DFT results

AlN, Li incorporated on the Al sublattice complexed with Hf incorporated on the Al sublattice (LiAl–HfAl), charge +1, spin 1, about Cs symmetry, nucleus: Al with 4 N at 1.87 to 1.89 Å, 1.89 Å from the atom with the most spin, mean of 2 alike, the higher in isotropic coupling's size of 2 such by DD-PBE0 on HSE06 geometries (remark: the isotropic part lacks core polarization) => isotropic ²⁷Al hyperfine coupling a -14.2 MHz, axial ²⁷Al hyperfine coupling b (A∥ = a + 2b) 0.57 MHz